Calculated properties

According to r2SCAN, V6MoRh5 (space group #10) has a Drude plasma frequency of 2.06 eV, a √⟨v_F²⟩ of 1.78 ×10⁵ m/s, an electrical resistivity times electron MFP of 23.6 ×10⁻¹⁶ Ω m², a minimum plasma energy ħω_p of 1.74 eV, a plasma frequency along the direction where it is highest of 2.28 eV and a ρλ product along the best axis of 19.7 ×10⁻¹⁶ Ω m².
According to r2SCAN+rVV10, Ca3Sb2F (space group #62) has a Drude plasma frequency of 3.34 eV, a √⟨v_F²⟩ of 8.66 ×10⁵ m/s, an electrical resistivity times electron MFP of 38.9 ×10⁻¹⁶ Ω m², a minimum plasma energy ħω_p of 0.14 eV, a plasma frequency along the direction where it is highest of 5.77 eV and a ρλ product along the best axis of 13.1 ×10⁻¹⁶ Ω m².
According to r2SCAN, BaIr4Ge6 (space group #42) has a Drude plasma frequency of 2.08 eV, a √⟨v_F²⟩ of 4.62 ×10⁵ m/s, an electrical resistivity times electron MFP of 57.4 ×10⁻¹⁶ Ω m², a minimum plasma energy ħω_p of 0.74 eV, a plasma frequency along the direction where it is highest of 2.99 eV and a ρλ product along the best axis of 29.8 ×10⁻¹⁶ Ω m².
According to r2SCAN, ZrTiAuIn (space group #99) has a Drude plasma frequency of 4.35 eV, a √⟨v_F²⟩ of 4.40 ×10⁵ m/s, an electrical resistivity times electron MFP of 12.1 ×10⁻¹⁶ Ω m², a minimum plasma energy ħω_p of 3.21 eV, a plasma frequency along the direction where it is highest of 4.82 eV and a ρλ product along the best axis of 9.88 ×10⁻¹⁶ Ω m².
According to r2SCAN, Zr2NiGa2 (space group #12) has a Drude plasma frequency of 2.96 eV, a √⟨v_F²⟩ of 2.75 ×10⁵ m/s, an electrical resistivity times electron MFP of 17.7 ×10⁻¹⁶ Ω m², a minimum plasma energy ħω_p of 2.36 eV, a plasma frequency along the direction where it is highest of 3.27 eV and a ρλ product along the best axis of 15.1 ×10⁻¹⁶ Ω m².
At the r2SCAN level, Sc5Mg4Al (space group P4/mmm) shows a Drude plasma frequency of 3.18 eV, a √⟨v_F²⟩ of 3.30 ×10⁵ m/s, an electrical resistivity times electron MFP of 18.0 ×10⁻¹⁶ Ω m², a minimum plasma energy ħω_p of 2.91 eV, a plasma frequency along the direction where it is highest of 3.31 eV and a ρλ product along the best axis of 16.0 ×10⁻¹⁶ Ω m².
At the r2SCAN level, Ti9In3C2 (space group #164) shows a Drude plasma frequency of 1.73 eV, a √⟨v_F²⟩ of 1.61 ×10⁵ m/s, an electrical resistivity times electron MFP of 29.0 ×10⁻¹⁶ Ω m², a minimum plasma energy ħω_p of 1.66 eV, a plasma frequency along the direction where it is highest of 1.87 eV and a ρλ product along the best axis of 25.4 ×10⁻¹⁶ Ω m².
At the r2SCAN level, Ti2Nb4Ge3C3 (space group #15) shows a Drude plasma frequency of 3.95 eV, a √⟨v_F²⟩ of 4.12 ×10⁵ m/s, an electrical resistivity times electron MFP of 14.8 ×10⁻¹⁶ Ω m², a minimum plasma energy ħω_p of 2.96 eV, a plasma frequency along the direction where it is highest of 4.42 eV and a ρλ product along the best axis of 12.2 ×10⁻¹⁶ Ω m².
At the r2SCAN level, Li2Mg2RhPdZn2 (space group #115) shows a Drude plasma frequency of 6.51 eV, a √⟨v_F²⟩ of 8.62 ×10⁵ m/s, an electrical resistivity times electron MFP of 10.4 ×10⁻¹⁶ Ω m², a minimum plasma energy ħω_p of 6.26 eV, a plasma frequency along the direction where it is highest of 6.63 eV and a ρλ product along the best axis of 10.0 ×10⁻¹⁶ Ω m².
At the r2SCAN level, ScPd6In (space group P4/mmm) shows a Drude plasma frequency of 4.16 eV, a √⟨v_F²⟩ of 3.93 ×10⁵ m/s, an electrical resistivity times electron MFP of 13.1 ×10⁻¹⁶ Ω m², a minimum plasma energy ħω_p of 3.57 eV, a plasma frequency along the direction where it is highest of 4.42 eV and a ρλ product along the best axis of 12.1 ×10⁻¹⁶ Ω m².
According to r2SCAN, AgNiSe2 (space group #194) has a Drude plasma frequency of 2.52 eV, a √⟨v_F²⟩ of 3.26 ×10⁵ m/s, an electrical resistivity times electron MFP of 32.6 ×10⁻¹⁶ Ω m², a minimum plasma energy ħω_p of 0.43 eV, a plasma frequency along the direction where it is highest of 3.07 eV and a ρλ product along the best axis of 22.1 ×10⁻¹⁶ Ω m².
According to r2SCAN, Ti4C2Se (space group #63) has a Drude plasma frequency of 2.75 eV, a √⟨v_F²⟩ of 2.45 ×10⁵ m/s, an electrical resistivity times electron MFP of 17.3 ×10⁻¹⁶ Ω m², a minimum plasma energy ħω_p of 2.27 eV, a plasma frequency along the direction where it is highest of 3.34 eV and a ρλ product along the best axis of 11.6 ×10⁻¹⁶ Ω m².
According to r2SCAN, ordered V5Ge1.5Si1.5 (space group #42) has a Drude plasma frequency of 1.32 eV, a √⟨v_F²⟩ of 1.74 ×10⁵ m/s, an electrical resistivity times electron MFP of 54.4 ×10⁻¹⁶ Ω m², a minimum plasma energy ħω_p of 1.27 eV, a plasma frequency along the direction where it is highest of 1.38 eV and a ρλ product along the best axis of 52.4 ×10⁻¹⁶ Ω m².
According to r2SCAN, Sc2Mn4Zn3C3 (space group C2/c) has a Drude plasma frequency of 1.55 eV, a √⟨v_F²⟩ of 1.34 ×10⁵ m/s, an electrical resistivity times electron MFP of 30.3 ×10⁻¹⁶ Ω m², a minimum plasma energy ħω_p of 1.17 eV, a plasma frequency along the direction where it is highest of 1.77 eV and a ρλ product along the best axis of 23.7 ×10⁻¹⁶ Ω m².
At the r2SCAN level, TiRuRh2 (space group #123) shows a Drude plasma frequency of 6.48 eV, a √⟨v_F²⟩ of 4.48 ×10⁵ m/s, an electrical resistivity times electron MFP of 5.87 ×10⁻¹⁶ Ω m², a minimum plasma energy ħω_p of 6.24 eV, a plasma frequency along the direction where it is highest of 6.94 eV and a ρλ product along the best axis of 5.45 ×10⁻¹⁶ Ω m².
At the r2SCAN level, Ru4PdGa5 (space group #123) shows a Drude plasma frequency of 5.62 eV, a √⟨v_F²⟩ of 5.09 ×10⁵ m/s, an electrical resistivity times electron MFP of 9.78 ×10⁻¹⁶ Ω m², a minimum plasma energy ħω_p of 4.04 eV, a plasma frequency along the direction where it is highest of 6.27 eV and a ρλ product along the best axis of 7.66 ×10⁻¹⁶ Ω m².